formula & symmetry & case & theory & distance from the Ni atom to its nearest neighbour, Te (charge -1) [Å] & displacement of the Ni atom from the lattice site (charge -1) [Å] & distance from the Ni atom to its nearest neighbour, Te (charge -2) [Å] & displacement of the Ni atom from the lattice site (charge -2) [Å] \\
\hline
rhombohedral dibismuth tritelluride & R-3m, No. 166 & Ni-for-Bi substitution & DFT-HSE06 & 2.75 & 0.19 & 2.56 & 1.03 \\